DFT results

zircon-type ScAsO4 (space group I41/amd), Cl on O's site, in the growth that favours it most | r²SCAN with HSE06 band edges | formation energy with Fermi level at valence band top (charge +1) -0.30 eV | formation energy with Fermi level at valence band top (charge 0) 3.44 eV | formation energy with Fermi level at valence band top (charge -1) 6.55 eV